formula; symmetry; system; functional; remark; electron effective mass [electron masses]; experiment
tetragonal Mg₅ZnSe₆; P4/mmm, No. 123; -; r2SCAN; -; 0.37; -
In₂SeS; -; nanosheet, under an in-plane biaxial strain of +1%; optB88-vdW; -; 0.21; -
monoclinic HfGeSiO₆; P2, No. 3; -; LDA; -; 0.65; -
rock-salt AgBr; Fm3̄m, No. 225; -0.5% equibiaxial strain in (111); WC; -; 0.18; unstrained AgBr (Fm-3m): electron mass = 0.287 m_e (polaron)
rhombohedral Sc₄InN₅; R3̄m, No. 166; -0.75% uniaxial deformation along [112̄0]; PBEsol; doubtful; 0.35; -
cubic Be₂C; Fm3̄m, No. 225; -0.75% uniaxial deformation along [111]; r2SCAN; -; 0.29; -
GaAlN2; P3m1; -2% uniaxial strain along [1-100]; PBEsol+D3; -; 0.23; -
tetragonal Ba₃HfZr₂O₉; P4/mmm, No. 123; -; PBE; -; 0.51; -
K3P; P63/mmc; +5.4% shear strain between [1-100] and [0001]; TPSS; -; 0.12; -
InGaSe2; P-3m1; -; PBE+D3(BJ); -; 0.08; -
Mg2CdO3; Immm; +3% biaxial strain in the (001) plane; PBEsol; -; 0.24; -
Ba3ZrTi2O9; P4mm; at 15 GPa; PBEsol; -; 0.59; -
tetragonal Ba₃HfTi₂O₉; P4/mmm, No. 123; -; PBE+U; -; 0.73; -
beta-Ge₃N₄; P6₃/m, No. 176; -; PBEsol; -; 0.24; -
rhombohedral GaAl₄As₅; R3m, No. 160; -; LDA; -; 0.10; -
tetragonal MgGeO₃; P4mm, No. 99; -; PBE+D3(BJ); -; 0.24; -
trigonal Al₃AsSb₂; P3m1, No. 156; -; PBEsol; -; 0.10; -
AlInGa2O6; P-3m1; -0.75% biaxial strain in the (10-10) plane; PBE; -; 0.24; -
tetragonal Hf₂PtNiGe₂; P4̄m2, No. 115; -; r²SCAN+rVV10; -; 0.67; -
cubic Li₈Te₃O; Pm3̄m, No. 221; -; RPBE; -; 0.38; -
orthorhombic Ta₂O₅; Cmmm, No. 65; -0.5% equibiaxial strain in (010); PBEsol; doubtful; 0.38; -
cubic Sr₂GaSbO₆; Fm3̄m, No. 225; -; GLLB-SC; -; 0.25; -
tetragonal Bi₂ScAlO₆; P4/mmm, No. 123; -; PBE; -; 0.18; -
ScGeBiTe₄; -; nanosheet; r2SCAN; -; 0.51; -
trigonal Ga₄SeS₃; P3m1, No. 156; +3.6% equibiaxial strain in (0001); PBE+D3(BJ); -; 0.13; -
trigonal CdZn₃S₂Se₂; P3m1, No. 156; -3.6% equibiaxial strain in (0001); LDA; doubtful: the gap is so narrow that the bands may be inverted; 0.08; -
SrPbCd4O6; Cmmm; -; r²SCAN+rVV10; -; 0.26; -
cubic perovskite CsCaBr₃; Pm3̄m, No. 221; -; PBEsol; -; 0.33; -
As3N5; Imm2; +1.2% biaxial strain in the (100) plane; PBEsol; -; 0.24; -
hexagonal AgAlO₂; P6₃/mmc, No. 194; -; PBE+D3(BJ); -; 0.47; -
monoclinic ZrTiI₈; P2, No. 3; -; PBE; doubtful; 2.63; -
cotunnite (PbCl₂); -; +2.25% equibiaxial strain in (010); LDA; doubtful; 0.88; -